Simulation summary

Crystal & Case & Functional & Remark & Result \\
\hline
interstitial H near SiO$_{2}$ on Si-strained Si$_{0.75}$Ge$_{0.25}$(110) & 0.3 Å into the Si0.75Ge0.25 from interface 1, bonded to 2 Si at charge +1, bonded to 1 Si at charge -1 & HSE06 & one site in one model; a metastable level; its rebonding leaves an atom further out short of a bond; this method missed its lab check & trap energy E$_{T}$ − E$_{V}$ for the +1/0 transition, with respect to the Si$_{0.75}$Ge$_{0.25}$ valence band 0.82 eV; E$_{c}$ − E(+1/0), Si$_{0.75}$Ge$_{0.25}$ 0.07 eV; Fermi level above the amorphous SiO$_{2}$ VBM at which charge states +1 and 0 have equal formation energy 4.63 eV; trap depth below the conduction band of amorphous SiO$_{2}$, +1/0 transition 2.84 eV; trap energy E$_{T}$ − E$_{V}$ for the 0/-1 transition, with respect to the Si$_{0.75}$Ge$_{0.25}$ valence band 0.23 eV; E$_{c}$ − E(0/-1), Si$_{0.75}$Ge$_{0.25}$ 0.67 eV \\
near-interface V_Al, SiO$_{2}$ on the polar faces of Al$_{0.25}$Ga$_{0.75}$N & 5.9 Å into the Al0.25Ga0.75N from interface 1, the metal face, (0001), of Al0.25Ga0.75N against SiO2, at a site bonded to 4 N, Fermi level at the VBM of Al0.25Ga0.75N, against fcc Al & r2SCAN & one site in one model; not checked against measurements & ΔH$_{f}$ (q = -1) 9.71 eV \\
GaN(10-10), with one F on each top Ga and one H on each top N & band of the antisymmetric Ga-N stretch of NH bonded to three Ga (11 modes per cell), 1.0 nm² cell & rev-vdW-DF2 & - & bond length averaged over the stretching bonds 1.947 Å \\
hydroxylated β-Ga$_{2}$O$_{3}$ substrate, (010) face, OH site density 5.8 nm^-2 (terminal) and 5.8 nm^-2 (bridging) & reaction O-GaEt2* + H2O2 → O-GaEt(OEt)* + H2O (oxidant's insertion; following O-H* + GaEt3 → O-GaEt2* + C2H6; the grafted Ga is bonded to one O and one OH of the surface), 1.37 nm² cell & RPBE//r2SCAN+rVV10 & not checked against measurements; a higher saddle may lie on the way; a lower path may exist; a structure isn't fully relaxed; the barrier may be largely the molecule's release from another site & activation barrier from the adsorbed state 1.04 eV; TS energy vs. separated reactants 0.86 eV; backward barrier from the adsorbed products 4.80 eV \\
Si(100)-(2×1), with one H on each dimer atom & O atom (in C5H12CuNO; bonded to C and Cu) of the adsorbed product of the step Si-H* + Cu(dmap)2 → Si-Cu(dmap)* + Hdmap (dmap = 1-dimethylamino-2-propoxo), coverage 0.85 per nm² & PBEsol ΔSCF on r2SCAN+rVV10 geometries & not checked against measurements; the product may have lower forms & O 1s BE shift from O with 2 bonded H neighbors in H$_{2}$O vapor -5.49 eV \\
a free-standing (001) film of 4 cation layers cut from α-PbO2-type (Pbcn) GeO2 & indexed on a 4.3 × 5.3 × 4.8 Å cell, bare & r2SCAN+rVV10 & not checked against measurements; the k-mesh can miss a band edge & mean IE of the two faces 9.13 eV; calculated electronic band gap (counting any surface states) 3.5 eV \\
bare (111)-oriented silver surface & C atom (in C2H6Al; bonded to 3 H and Al; one of 2 alike) of the adsorbed product of the step AlMe3 → AlMe2* + Me*, coverage 0.87 per nm² & r2SCAN ΔSCF on r2SCAN+rVV10 geometries & its lab check passed, but had no case like this; the product may have lower forms & BE(C 1s) relative to the Fermi edge with single-line experimental calibration 283.23 eV \\
CO on an otherwise clean Nb(110) surface & coverage 0.81 per nm², intact & RPBE & the same calculation in r2SCAN+rVV10 missed its lab check & energy of adsorption, negative when adsorption is favorable -2.08 eV \\
a-Si$_{3}$N$_{4}$ with 4.3 NH$_{2}$/nm² and 4.3 NH/nm² & etch step (*N)2(*NH)SiF + HF(g) + HF(g) → (*N)(*NH)SiF2 + *NH + HF(g) (HF breaking the Si-N back bond (to *N), with a second HF as the proton's relay), at the Si that starts bonded to F at 1.61, N at 1.70, N at 1.78 and N at 1.82 Å, whose 1.78 Å bond breaks, 1.16 nm² cell & RPBE//r2SCAN+rVV10 & not checked against measurements; a better way to the gas may need less; its edge-sharing tetrahedra may be unusually reactive; one patch of a glass that a learned potential made; one site of one small amorphous model; the surface is metastable, as it has a lower form & E$_{des}$ of the gaseous product 0.30 eV \\
a-InGaO (In:Ga = 2:1) & O atom (neighbours Ga at 1.80 Å (which has 4 O), In at 2.05 Å (6 O), In at 2.11 Å (6 O)), defect-free, quenched sample 1, rearranged to a lower form, 1 eV broadening, energy scale calibrated to ZnO's measured peak & LAK with a full core hole on r2SCAN geometries & not checked against measurements; a learned potential made the glass & O K-edge σ$_{abs}$ at peak 1 of 2 0.98 Mb; X-ray absorption cross-section σ at the 2nd of 2 O K-edge peaks 0.90 Mb \\
amorphous In-Ga-Zn-O (In:Ga:Zn = 3:1:1) & O atom (bonded to 3 In; to 4 In without the defect; 3.25 Å from the defect) at an O vacancy holding two H (charge +2; as one H on metal and a hydroxyl; the missing O was bonded to 4 In; nearest metals In at 2.1 Å, In at 2.5 Å, In at 2.6 Å, In at 3.1 Å and In at 3.7 Å) & r2SCAN & not checked against measurements; a learned potential made the glass; without the cell's charged background, about 0.2 eV higher per unit of positive charge; with the core hole its sign may differ & ΔE$_{B}$(O 1s, initial state) with respect to the pristine-film O average -0.49 eV; initial-state O 1s core-level binding energy shift relative to the same atom in the defect-free structure -0.38 eV \\
amorphous In-Ga-Zn-O (In:Ga:Zn = 3:2:1) & O atom (bonded to 3 In and 1 Zn; 3.71 Å from the defect) at interstitial H (charge -1; as a hydroxyl; nearest metals In at 2.6 Å, Ga at 2.6 Å, In at 2.6 Å, In at 2.6 Å and Ga at 2.9 Å) & LAK on r2SCAN geometries & such values missed their lab check; a learned potential made the glass; it may ionize in a larger cell; metals trap two of the electrons, and in HSE06 such forms are almost never as stable as charge +1 & ¹⁷O QCC (C_Q) -1.11 MHz \\